Simulation summary

Within DFT-r2SCAN, Th2CuC2 (I4/mmm) is found to have a volume of 17.9 Å³/atom.
Cs6NpO6 (R-3) was studied in r²SCAN shifted to the HSE06 gap, where its refractive index at 589 nm (across c) equals 1.87 and its refractive index at 589 nm (along c) equals 1.85.